Computed values

Compound & Case & Theory & Remark & Result \\
\hline
α-cristobalite SiO2(101) with 4.9 single silanols per nm² & band of the O-H stretch of OH bonded to Si (one mode per cell) at the reacting site after the step O-H* + SiMe3(OMe) → O-SiMe2(OMe)* + CH4, 1.6 nm² cell & r2SCAN+rVV10 & not checked against measurements; the product may have lower forms & absolute IR intensity A per cell (E-field perpendicular to the surface) 2.5 km/mol \\
hydroxylated monoclinic HfO2(001), with 7.6 bridging OH per nm² & band of the Mo-O stretch of O bonded to Hf and Mo (one mode per cell) at the reacting site before the step O-H* + O-MoO2Cl* → (O)2MoO2* + HCl (earlier: MoO2Cl2 binds at O-H and loses Cl as HCl), 1.1 nm² cell & GGA-PBEsol & not checked against measurements & absolute IR intensity A per cell (E-field perpendicular to the surface) 25 km/mol \\
β-Si3N4(0001) with 6.0 NH2 and 6.0 NH per nm² & band of the bend of NH bonded to two Si (the 3rd highest in wavenumber of 4 such; one mode per cell) at the reacting site after the step N-H* + SiCl4 → N-SiCl3* + HCl, 1.5 nm² cell & GGA-PBEsol & not checked against measurements; the product may have lower forms & absolute IR intensity A per cell (E-field perpendicular to the surface) 7.7 km/mol \\
Si(100)-(2×1) surface made up of H–Si–Si–OH dimers with all OH groups on one side of the row & band of the Si-H stretch of SiH bonded to three Si (one mode per cell) at the reacting site after the step O-H* + HfCl4 → O-HfCl3* + HCl, 1.2 nm² cell & GGA-PBEsol & not checked against measurements; the product may have lower forms & absolute IR intensity A per cell (E-field perpendicular to the surface) 3.7 km/mol \\
bare Ru(0001) surface & band of the symmetric C-H stretch of CH3 bonded to three Ru (one mode per cell) at the reacting site after the step GaMe3 → GaMe2* + Me*, 1.0 nm² cell & rev-vdW-DF2 & not checked against measurements; the product may have lower forms & absolute IR intensity A per cell (E-field perpendicular to the surface) 0.0 km/mol \\
amorphous InGaZnO4 with 6.9 OH/nm² & band of the O-H stretch of OH bonded to Ga (one mode per cell) at the reacting site after the step O-H* + O-ZnEt* → (O)2Zn* + C2H6 (earlier: ZnEt2 binds at O-H and loses Et as C2H6), 1.2 nm² cell & r2SCAN+rVV10 & not checked against measurements; one small patch, and a learned potential made the glass; the product may have lower forms & absolute IR intensity A per cell (E-field perpendicular to the surface) 2.3 km/mol \\
Ge(100)-(2×1) surface made up of H–Ge–Ge–SH dimers with all SH groups on one side of the row & band of the torsion of SH bonded to Ge (one mode per cell) at the reacting site before the step S-H* + HfCl4 → S-HfCl3* + HCl, 1.3 nm² cell & GGA-PBEsol & not checked against measurements; rough, from few k-points & total in-plane IR intensity per cell (both components added) 3.2 km/mol \\